According to HSE06 hybrid DFT, cubic Nb3S (space group Pm-3n, no. 223) has a theoretical energy gap of 0.00 eV.
According to DFT-LDA, a 2D sheet of monoclinic Ca2MnBr6 (space group C2/m, no. 12) (2L) has a theoretical energy gap of 1.85 eV.
At the HSEsol level, orthorhombic MgRhIn2 (space group Cmcm, no. 63) shows a theoretical energy gap of 0.00 eV.
At the HSE12s level, tetragonal Cs2PtH4 (space group P42/mnm, no. 136) shows a theoretical energy gap of 4.36 eV.